DFT results

formula  system  method  remark  change in the vacuum level from the unmodified surface, with potentials aligned deep in the slab [eV]
(0001) surface of GaN, three quarters of its topmost gallium atoms capped by OH and the remainder by H$_{2}$O, following adsorption of 3.8 HCl per square nanometer  1.05 nm² cell  HSE06//r²SCAN+rVV10  a rebuilt layer, which a real surface needn't reach; the polar slab has an unscreened field; the starting surface has a lower form  0.32